DFT results

HSE12s gives PtZn₃ in Pm3̄m, cubic a density of states within about 0.4 eV of the Fermi level of 0.230 states/eV per atom.
hybrid DFT (HSE06) gives Li substituting for Zn in LaZnSi in P-6m2 (1 in 8) a density of states within about 0.4 eV of the Fermi level of 0.510 states/eV per atom.
PET-OMAD-S (machine-learned potential) predicts that a neutral Cs interstitial in CsLiHgSe2 in C2/m (30-atom cell, from the pure elements) has a formation energy of 0.42 eV.
hybrid DFT (HSE06) gives a thin (112̄0)-oriented layer of AgZnGa (around 9 angstroms thick, outermost silver swapped out for gold) a work function of 4.49 eV.
EAM (force field) predicts that WMo₈ in I4/mmm, tetragonal has an elastic constant C44 of 117.6 GPa, a Poisson's ratio (Hill average) of 0.300, a longitudinal speed of sound in a polycrystal of 6.296 km/s, a transverse speed of sound in a polycrystal of 3.367 km/s and an elastic Debye temperature of 447.3 K.
WC gives the CaCu₂As₂(100) surface in P4/nmm, tetragonal (d_slab = 6.2 Å) a density of states within about 0.2 eV of the Fermi level of 0.553 states/eV per atom.
OFR2 predicts that the W₃Mo₂Ge₂Si₈(110) surface in C2/m, monoclinic (d_slab = 7.8 Å) has a density of states within about 0.2 eV of the Fermi level of 0.450 states/eV per atom.
r²SCAN+SOC predicts that the Ti₆In₂N(111) surface in Fm3̄m, cubic (d_slab = 19.1 Å) has a density of states within about 0.2 eV of the Fermi level of 1.203 states/eV per atom.
r²SCAN+SOC gives the rock salt DyS(110) surface (d_slab = 3.9 Å) (remark: not the ground state) a density of states within about 0.2 eV of the Fermi level of 1.987 states/eV per atom, a largest spin moment on one atom of 4.293 μB and a largest orbital moment on one atom, in size of 0.869 μB.
r²SCAN+D3(BJ)-ATM gives phosphorus incorporated on the tellurium sublattice (P_Te) in CsLaTe₂ in R3̄m, rhombohedral (site fraction 1/14) a substitution energy of 2.63 eV.
DFT (PBEsol) gives neutral antisite cobalt on the hafnium sublattice (Co_Hf) in Hf₂Co₃Si₄ in P2₁/c, monoclinic (36 atoms per supercell) a density of states within about 0.4 eV of the Fermi level of 0.522 states/eV per atom, a spin polarisation near the Fermi level of -2.13 %, a net spin moment of the cell of 1.027 μB and a largest spin moment on one atom of 0.759 μB.
DFT (LDA) gives germanium incorporated on the phosphorus sublattice (Ge_P) in Cd₂Si₂PAs₃ in C2, monoclinic (site fraction 1/4) (remark: doubtful: the moment doesn't fit the electron count, so bands are partly filled on this k-mesh) a calculated widest gap near the Fermi level of 0.419 eV and a calculated gap between filled and empty levels of 0.000 eV.
DFT (r2SCAN) predicts that a thin (101̄1)-oriented layer of Mn₃Sn₂ (around 9 angstroms thick, outermost tin swapped out for silicon) (remark: doubtful: the result may owe much to the strain of another method's geometry) has a work function of 4.42 eV.
HSE06+D3(BJ) predicts that Nb substituting for Ta (site 2 of 2) in 6R-TaS2 in R3m (25% Nb) has a density of states within about 0.4 eV of the Fermi level of 0.408 states/eV per atom.
DFT (r2SCAN) predicts that a neutral Co vacancy (14-fold site) in FeCo3Al2 in P4/mmm (24-atom cell) (remark: doubtful) has a density of states within about 0.4 eV of the Fermi level of 0.299 states/eV per atom, a spin polarisation near the Fermi level of 2.53 %, a net spin moment of the cell of 19.44 μB and a largest spin moment on one atom of 3.064 μB.
SevenNet-0 (machine-learned potential) gives molybdenum incorporated on the titanium sublattice (Mo_Ti) in LaTiAlGe₂ in I4̄m2, tetragonal (site fraction 1/5) a substitution energy of 0.70 eV.
DFT (r2SCAN) gives the Ca₆Pd₂Ge(101̄0) surface in P6̄2m, hexagonal (d_slab = 6.7 Å) a mean distance to the nearest neighbour of 2.840 Å, a distance between the film's outermost nuclei of 5.568 Å and a shortest distance between two atoms of 2.735 Å.
HISS predicts that the HPN₂(100) surface in P2₁2₁2₁, orthorhombic (d_slab = 7.0 Å) has a calculated smallest direct gap of 3.602 eV.
DFT (LDA) gives Pd8Te7Cl in P-3m1 (far pair) a density of states within about 0.4 eV of the Fermi level of 0.543 states/eV per atom.
hybrid DFT (HSE06) gives neutral antisite bismuth on the nickel sublattice (Bi_Ni) (site 3 of 3) in Y₄Ni₃Bi₈ in P4̄m2, tetragonal (30 atoms per supercell) (remark: doubtful) a density of states within about 0.4 eV of the Fermi level of 0.385 states/eV per atom.
PBEsol+DMFT gives the CoNi₂Cu(110) surface in P4/mmm, tetragonal (d_slab = 7.0 Å) a largest lasting moment of a d shell in the paramagnet of 1.596 μB and a largest instantaneous moment of a d shell of 1.851 μB.
HISS+SOC predicts that the Ag₂CdGeSe₂Te₂(110) surface in Fmm2, orthorhombic (d_slab = 15.3 Å) has a calculated smallest direct gap of 1.758 eV.
MS-B86bl gives the (100) surface of FrNa2Bi in Pmmn (8.2 Å film) (remark: doubtful) a work function of 2.80 eV.
MS-PBEl gives a neutral hydrogen interstitial defect (Hᵢ) in ScNi₆P₄ in P6̄m2, hexagonal (33 atoms per supercell, pure elements as reference) (remark: doubtful: it includes the strain energy of another functional's geometry) a formation energy of 1.44 eV.